DFT results

HISS gives a Si dangling bond (backed by three Si, a model of the Pb1 centre) with added O near the interface of Si4O5N2/Si(001) (d_int = 1.1 Å (in Si, from interface #2)) (remark: one site in one model; the site was built around H, so may be tight; a lower structure may be missing; the passivant also bonds to other atoms; not checked against measurements) a passivation reaction energy (negative if exothermic) exchanging atoms with O2 molecules (Fermi level at mid-gap of Si) of -2.64 eV and a passivation reaction energy (negative if exothermic) from H2O, releasing H2 (Fermi level at mid-gap of Si) of 0.12 eV.

LAK on r2SCAN geometries gives a Zn atom (bonded to 4 O; to 5 O without the defect; 2.57 Å from the defect) at an O vacancy (charge 0; the missing O was bonded to 2 In and 2 Zn; nearest metals Zn at 1.7 Å, In at 1.9 Å, In at 2.1 Å, Zn at 2.6 Å and Zn at 3.2 Å) in melt-quenched amorphous InGaZnO4 (quench rate 270 K/ps) (remark: such values missed their lab check; a learned potential made the glass) a quadrupole coupling C_Q of ⁶⁷Zn of -15.7 MHz.

DLPNO-CCSD(T)/CBS//B3LYP-D4 plus ωB97M-V/SMD solvation with no outer waters and a literature proton hydration energy predicts that H⁺ dissociation from aqueous [MoO2(C3H2O4)(OH)(H2O)]⁻ to form [MoO3(C3H2O4)(H2O)]²⁻ (ligand, in any protonation state: malonate) (remark: the same calculation in ωB97M-V/SMD missed its lab check; the method's mean absolute error on like measurements is 4.4 log units) has a pKa at 25 °C of 6.8.

HSE06 hybrid DFT predicts that N on O's site next to a vacancy of O in HfO2 [Pca21] (in its lowest form at each charge) (remark: its two charges lie on unlike sites or axes; not checked against measurements) has a transition level above valence band (0/-1) of 4.15 eV, a pressure coefficient of the transition level's height above the valence band (0/-1) of 0 meV/GPa and a pressure coefficient of the transition level's depth below the conduction band (0/-1) of 9 meV/GPa.

PBE0-D3(BJ)//ωB97X-D3(BJ) predicts that the gas-phase dissociative ionization e⁻ + AlCpH2 → AlCpH + H⁺ + 2 e⁻ (remark: not checked against measurements) has a thermochemical threshold energy at 0 K of 16.78 eV.

r2SCAN+rVV10 gives (1,5-cyclooctadiene)(ethylcyclopentadienyl)iridium adsorbed on α-cristobalite SiO2(101) with 4.9 single silanols per nm² (molecularly adsorbed at 0.61 per nm²) (remark: this method missed its lab check) an adsorption energy (negative if bound) of -1.03 eV.

harmonic transition-state theory on RPBE//rev-vdW-DF2 gives *Al(CH3)3Cl + *Ti(CH3)Cl2 → *Ti(CH3)2Cl2 + *Al(CH3)2Cl on Al-terminated Al3Ti(110) (remark: the saddle is only one stage's, and another may be higher; DFT didn't follow the whole path) a log10 of the forward rate constant in s⁻¹ (200 °C, per site at unit coverages) of 8.1, a log10 of the forward rate constant in s⁻¹ (300 °C, per site at unit coverages) of 8.7 and a log10 of the forward rate constant in s⁻¹ (400 °C, per site at unit coverages) of 9.2.

HSE06 on r2SCAN geometries predicts that hexagonal silicon carbide (SiC) [P6_3mc] (4H polytype, (0001) biaxial tension, equal in-plane strains, zero stress normal to the plane) (remark: not checked against measurements) has an ideal biaxial strength (estimated at r2SCAN's peak strain) of 50.8 GPa.

B2GP-PLYP-D3(BJ)//ωB97X-D3(BJ) gives the gas-phase dissociative electron attachment e⁻ + GeMe3(OSiMe3) → GeMe3 + OSiMe3⁻ (remark: not checked against measurements) a thermochemical threshold energy at 0 K of 1.95 eV.

r2SCAN+rVV10 gives the etch step (*Ge)2(*GeH)SiH + Cl2(g) → (*Ge)2SiHCl + *GeHCl (Cl2 breaking the Si-Ge dimer bond) on (100)-(2×1) Si0.5Ge0.5 with one H on each dimer atom (starting geometry around one Si atom: Si-H bond of 1.49 Å, Si-Ge bonds of 2.38, 2.39 and 2.44 Å, in a cell of 1.22 nm²) (remark: not checked against measurements; one random arrangement of the alloy) an adsorption energy before reaction (negative if bound) of -0.24 eV, a reaction energy (from the separated reactants to the product) of -3.21 eV and a reaction energy (from the separated reactants to the product, at the best site found) of -3.36 eV.

r2SCAN meta-GGA gives the 13 O atoms (those within 4 Å of the defect) at an O vacancy holding one H (charge +1; as H on metal; the missing O was bonded to 4 In; nearest metals In at 2.0 Å, In at 2.2 Å, In at 2.8 Å, In at 3.0 Å and In at 3.6 Å) in amorphous In-Zn mixed oxide with a molar In-to-Zn ratio of 5:1 (remark: not checked against measurements; a learned potential made the glass; without the cell's charged background, about 0.2 eV higher per unit of positive charge) a mean initial-state O 1s binding-energy shift (relative to the same atoms without the defect) of 0.03 eV.

ωB97M-V//ωB97X-D3(BJ) predicts that cleavage of the FeI(CO)2–CO bond in gas-phase FeI(CO)3 (remark: not checked against measurements; far from the other functionals; a ground state's spin is unsure) has a bond dissociation energy at 0 K of 0.59 eV.

r2SCAN+rVV10//rev-vdW-DF2 predicts that AlH2(N(CH3)2) adsorbed on Mo(110) (remark: the same calculation in rev-vdW-DF2 missed its lab check on binding energies) has a harmonic free energy of adsorption at 10 Pa (200 °C) of -2.20 eV, a harmonic free energy of adsorption at 10 Pa (300 °C) of -1.92 eV and a harmonic free energy of adsorption at 10 Pa (400 °C) of -1.64 eV.

transition-state theory on HSE06-D3(BJ)//r2SCAN+rVV10 predicts that MoCl5 adsorbed on a full inhibitor layer of acetylacetone (enol) (bound by Hacac + OH* → C5H7O2* + H2O; 3.6 per nm²) on OH-terminated amorphous Al2O3 (7.2 OH nm⁻²) (supercell area 1.11 nm², p_gas = 10 Pa) (remark: not checked against measurements; one patch of a glass that a learned potential made; the adsorbed precursor is ionized, so this holds only at about one per cell; the slab has a lower form; with estimated vibrations) has a log10 of the equilibrium fractional coverage by the intact molecule, ignoring reactions (400 °C) of -6.3.

DD-r2SCAN gives the Si-vacancy pair (Si_Ge–v_Ge) in tetragonal germania (ground-state configuration in each charge state) (remark: not checked against measurements) a relaxation volume (charge -3, Fermi level at the valence band top) of 3.7 Å³ and a relaxation volume (charge -3, Fermi level at the conduction band bottom) of -21.3 Å³.

r2SCAN-D4//PBE0-D3(BJ) predicts that the gas-phase reaction HfCl(NMe2)3 → HfCl(NMe2)2 + NMe2 (remark: not checked against measurements) has a bond dissociation enthalpy at 298 K of 376.0 kJ/mol.

HSE06 on r2SCAN geometries gives the V_As defect at the 30° Shockley partial with Ga core in cubic gallium(III) arsenide (GaAs) [F-43m] (Burgers vector 1/6⟨112⟩, line along ⟨110⟩, glide plane (111), core structure: glide set, with its core atoms paired along the line, one defect per 16.0 Å of line) (remark: not checked against measurements; includes the potential of a charged line, which depends on the cell) a transition level above the bulk valence band (+1/-1, at the core) of 0.79 eV.

r2SCAN + a Boltzmann size-effect model predicts that cubic lithium metal (Li) [Im-3m] (single-crystalline, (111) top surface, I ∥ [10-1], specularity parameter p = 0 at all surfaces) (remark: not checked against measurements) has a square-wire resistivity at 295 K (5 nm wide) of 33.1 μΩ cm, a square-wire resistivity at 295 K (10 nm wide) of 21.7 μΩ cm and a square-wire resistivity at 295 K (20 nm wide) of 15.8 μΩ cm.

r2SCAN+rVV10 predicts that the reaction Mn* + 2 Cl* → Mn vacancy + MnCl2(g) at a top Mn atom (originally bonded to 5 Cl) on MnCl2(10-14) (1.58 nm² cell) (remark: not checked against measurements) has a desorption energy of the etch product of 2.81 eV.

DD-RSH-CAM gives vanadium (V, which isn't a vacancy) on Ga's site in wurtzite GaN [P63mc] (remark: this method missed its lab check on levels) a zero phonon line (electron capture at charge +1) of 1.94 eV, a relaxation energy (electron capture at charge +1) of 0.78 eV, a mean phonon energy (electron capture at charge +1) of 91 meV, a lower bound on the Huang Rhys factor (electron capture at charge +1) of 8.5, a classical barrier to nonradiative capture (electron capture at charge +1) of 0.44 eV and an emission peak if radiative (electron capture at charge +1) of 1.17 eV.

ωB97M-V//ωB97X-D3(BJ) gives electron-induced heterolysis of gas-phase Rh(CO) into the Rh anion and the CO cation (remark: not checked against measurements; unsure, as CCSD(T) disagrees; an atom's spin-orbit lowering may be too small) a thermochemical threshold energy at 0 K of 15.36 eV.

PBEsol on r2SCAN+rVV10 geometries predicts that the Sr5Ti4O13 member of the Ruddlesden-Popper homologous series ((001) film at +0.5% biaxial strain, space group Ccc2, the ideal Ruddlesden-Popper cell's axes a ≤ b) (remark: this method missed its lab check; its symmetry isn't settled) has an optical permittivity along a of 5.84, an optical permittivity along b of 5.84 and an optical permittivity along c of 5.67.

harmonic transition-state theory on optB88-vdW//rev-vdW-DF2 gives the reaction Al(N(CH3)2)(Cp)* → Al(N(CH3)2)* + (Cp)* on Al-terminated RuAl(100) (remark: the same calculation in rev-vdW-DF2 missed its lab check on barriers) a log10 of the forward rate constant in s⁻¹ (200 °C) of 7.8, a log10 of the forward rate constant in s⁻¹ (300 °C) of 8.6, a log10 of the forward rate constant in s⁻¹ (400 °C) of 9.2 and a log10 of the backward rate constant in s⁻¹ (300 °C, per site at unit coverages) of 8.4.

LAK on r2SCAN geometries gives an O atom (bonded to 1 Ga and 3 Zn at 1.87 to 2.11 Å) in amorphous In-Ga-Zn oxide (In:Ga:Zn = 1:3:6) (defect-free, quenched sample 4) (remark: such values missed their lab check; a learned potential made the glass) a quadrupole coupling C_Q of ¹⁷O of -3.07 MHz.

optB88-vdW//rev-vdW-DF2 predicts that Ru(10-11) with adsorbed CH2N (remark: the same calculation in rev-vdW-DF2 missed its lab check) has a formation energy (against CH4(g), NH3(g) and H2(g)) of 0.38 eV.

rev-vdW-DF2 predicts that SiHOC(CF3)(CHC(CF3)(O)) on Ir(211) has a shortest bond from adsorbate O to surface Ir of 1.98 Å, a shortest bond from adsorbate C to surface Ir of 2.12 Å, a shortest bond from adsorbate Si to surface Ir of 2.45 Å, a longest O-C bond length within the adsorbate of 1.46 Å, a longest C-C bond length within the adsorbate of 1.54 Å and a O-Si bond length within the adsorbate of 1.80 Å.

r2SCAN meta-GGA predicts that a missing Si atom (v_Si) in hexagonal palladium silicide (Pd2Si) [P-62m] (remark: this method missed its lab check on diffusion in compounds; the crystal distorts easily, so it may depend on the cell) has an effective formation energy (stoichiometric crystal at 300 °C) of 1.45 eV.

r2SCAN-D4//ωB97X-D3(BJ) gives the gas-phase dissociative ionization e⁻ + HfCl2(NEtMe) → HfCl2 + NEtMe⁺ (rearranged) + 2 e⁻ (remark: not checked against measurements) a thermochemical threshold energy at 0 K of 9.49 eV.

optB88-vdW//rev-vdW-DF2 gives CH3CH2CH3 adsorbed on Si-terminated C49-TiSi2(021) (axes a < c < b) (remark: the same calculation in rev-vdW-DF2 missed its lab check on binding energies) a harmonic free energy of adsorption at 10 Pa (200 °C) of 0.70 eV, a harmonic free energy of adsorption at 10 Pa (300 °C) of 0.91 eV and a harmonic free energy of adsorption at 10 Pa (400 °C) of 1.11 eV.

PBEsol ΔSCF on r2SCAN+rVV10 geometries predicts that an F atom (in C2HF3O2; bonded to C; one of 3 alike) of reacted CF3COOH (inserted into a surface Si-Si bond) on OH/H-terminated Si(100)-(2×1) (one of each per dimer, all OH on the same side of the dimer row) (areal coverage of 0.85 per square nanometer) (remark: not checked against measurements; other products may be lower) has a core-level F 1s binding-energy shift (relative to F bonded to C in gaseous CF3COOH) of -2.00 eV.

LAK on r2SCAN geometries gives an O atom (bonded to 1 Ga and 3 Zn; 3.59 Å from the defect) at an O vacancy holding two H (charge +2; as one H on metal and a hydroxyl; the missing O was bonded to 1 Ga and 3 Zn; nearest metals Ga at 1.9 Å, Zn at 1.9 Å, Zn at 2.1 Å, Zn at 2.8 Å and Zn at 3.3 Å) in amorphous Ga-Zn oxide (Ga:Zn = 1:2) (remark: such values missed their lab check; a learned potential made the glass) a quadrupole coupling C_Q of ¹⁷O of -2.01 MHz.

harmonic transition-state theory on rev-vdW-DF2 predicts that the formation of Co(TMEDA)Cl* and AlClI2* from Co(TMEDA)Cl2* and AlI2* over Al/Co-terminated CoAl(110) (tmeda: tetramethylethylenediamine) (remark: this method missed its lab check on barriers; an adsorbate has partly split; the barrier may be far too high, as the path may not begin at the reactant's lowest pose; further bonds break past the saddle) has a log10 of the backward rate constant in s⁻¹ (300 °C, per site at unit coverages) of -6.0.